Calculated properties

- melt-quenched amorphous InGaZnO4 (quench rate 3 K/ps), O atom (bonded to 3 In and 1 Zn at 1.95 to 2.21 Å), defect-free, quenched sample 5: LAK on r2SCAN geometries (remark: such values missed their lab check; a learned potential made the glass) quadrupole coupling C_Q of ¹⁷O -1.73 MHz